AmMnLi3N3 (space group R-3, No. 148) by r²SCAN shifted to the HSE06 gap → refractive index at long wavelengths 4.91, electronic permittivity 24.1, refractive index at 589 nm 2.64, birefringence at long wavelengths 2.607, birefringence at 589 nm 0.731, onset of direct absorption at 1 per μm 0.64 eV
Cr2AcKO8 (space group P-3m1, No. 164) by DFT (r2SCAN) → mean Bader charge (K) 0.90 e, mean Bader charge (Cr) 2.21 e, mean Bader charge (Ac) 2.43 e, mean Bader charge (O) -0.97 e